Simulation summary

r²SCAN predicts that Pb substituting for Al in Cr3Al [Pm-3n] (1 in 8) has a DOS near E$_{F}$ (about ±0.4 eV) of 0.678 states/eV per atom.
HSE06+D3(BJ) gives Bi$_{3}$Ca$_{4}$F$_{4}$SbSe$_{8}$ [I4mm] a calculated bandgap of 0.53 eV.
vdW-DF3-opt1 predicts that a neutral vacancy on the tin sublattice in Al$_{2}$SnTe [I$\bar{4}$2d] (simulation box of 32 atoms) has a calculated energy gap between occupied and unoccupied states of 0.000 eV.
MS1 gives a neutral Au-on-La antisite in Ba3LaAu4 [P4/mmm] (32-atom cell, from the pure elements) (remark: doubtful: it includes the strain energy of another functional's geometry) an E$_{form}$ of 1.97 eV.
rVV10 predicts that an atomically thin sheet of Hf$_{4}$PtS$_{10}$ [C2/m] (1-layer-thick film) has a hole effective mass (harmonic mean over directions) of 0.434 m₀.
r²SCAN+D3(BJ) predicts that a neutral vacancy on the arsenic sublattice in As$_{2}$BaNa$_{4}$ [R$\bar{3}$m] (28-atom supercell, referenced to the pure elements) (remark: doubtful: it includes the strain energy of another functional's geometry) has an E$_{form}$ of 3.80 eV.
SevenNet-0 (machine-learned potential) predicts that BaGa$_{2}$MgZn$_{2}$ [P$\bar{3}$m1] has a bulk modulus B$_{0}$ of 40 GPa.
r²SCAN predicts that an atomically thin sheet of Se$_{4}$SnTi [P2/c] (2-layer) has an electron affinity χ of 5.53 eV.